First-principles data

| Crystal | Case | Method | Remark | Result |
|---|---|---|---|---|
| Br-passivated 2×1 Si(100) surface with each dimer atom capped by a single Br | one impact of a neutral 50 eV Ar atom, incident at 30° from the normal, on a line that passes 1.79 Å from Br 2.1 Å above the top and 1.40 Å from Si at the top, slab at 0 K | PBEsol on r2SCAN geometries | not checked against measurements; one trajectory, not a mean | lasting energy change (of the relaxed slab and whatever left it, at rest, over the untouched slab and the free projectile) 3.72 eV |
| pristine ($\bar{1}$11) facet of m-HfO$_{2}$ | one impact of a neutral 25 eV C atom, normal incidence (θ = 0°), target point 0.1 Å from the highest Hf atom, passing 1.69 Å from O at top level and 0.10 Å from Hf 0.9 Å beneath the top, slab held at 0 K | r2SCAN+rVV10 on r2SCAN geometries | not checked against measurements; one trajectory, not a mean; too near zero to tell its sign | lasting energy change (of the relaxed slab and whatever left it, at rest, over the untouched slab and the free projectile) 0.14 eV |
| bare Mo(110) surface | one impact of a neutral 5 eV Cl atom, normal incidence, impact line 0.87 Å from a top Mo atom and 0.84 Å from another Mo atom 2.1 Å below the top, slab at 0 K | PBEsol on r2SCAN geometries | not checked against measurements; one trajectory, not a mean | lasting energy change (of the relaxed slab holding the Cl and whatever left it, at rest, over the untouched slab and the free projectile) -4.64 eV |
| Cl-covered GaN(0001), θ = 0.75 per top Ga atom | one impact of a neutral 25 eV Kr atom, normal-incidence trajectory, lateral offset 1.42 Å from Cl (1.8 Å above top) and 0.16 Å from Ga (0.1 Å below top), T = 0 K | r2SCAN+rVV10 on r2SCAN geometries | not checked against measurements; one trajectory, not a mean; too near zero to tell its sign | lasting energy change (of the relaxed slab and whatever left it, at rest, over the untouched slab and the free projectile) 0.02 eV |